Computed values

At the r2SCAN level, tetragonal Be2HfF8 (P4/nnc, tetragonal) shows a K_0 of 55 GPa.
At the r2SCAN level, tetragonal Na2ZnSiS4 (I-4, tetragonal) shows a K_0 of 39 GPa.